When niobium replacing aluminum in ordered Ga0.125Al0.875N in Cm (ordered alloy, Wyckoff position 4b, coordinated by 4 N at an average distance of 1.89 Å) is calculated with hybrid DFT (HSE06) (remark: less sure for a partly filled d or f shell; the host's gap may be too narrow), the (+2/+1) charge transition level above the VBM is 2.71 eV, the (+2/+1) charge transition level below the CBM is 2.52 eV, the (+1/0) charge transition level above the VBM is 3.50 eV and the (+1/0) charge transition level below the CBM is 1.73 eV.
When an arsenic-on-gallium antisite defect neighboring magnesium replacing gallium in zincblende GaAs in F-43m (lowest-energy structure taken separately for each charge) is calculated with DFT (r2SCAN), the (0/-1) charge transition level above the VBM is 0.79 eV, the pressure dependence of the (0/-1) level above E_V, d(E_T − E_V)/dP is 21 meV/GPa and the d[E_C − ε(0/-1)]/dP is 89 meV/GPa.
When carbon replacing oxygen neighboring molybdenum replacing indium in bixbyite In2O3 in Ia-3 (lowest-energy structure taken separately for each charge) is calculated with DD-r2SCAN (remark: its two charges lie on unlike sites or axes; not checked against measurements), the (+3/+1) charge transition level above the VBM is 2.22 eV, the pressure dependence of the (+3/+1) level above E_V, d(E_T − E_V)/dP is -20 meV/GPa and the d[E_C − ε(+3/+1)]/dP is 55 meV/GPa.
We ran DD-r2SCAN on a vacant titanium site in rutile TiO2 in P4_2/mnm (total magnetic moment 1 μB for q = -1 and 0 μB for q = -2, metastable configuration at q = -2) (remark: one charge is never the lowest (negative U); depends on the cell's size) and found that its (-1/-2) charge transition level above the VBM is 1.70 eV and its (-1/-2) charge transition level below the CBM is 1.77 eV.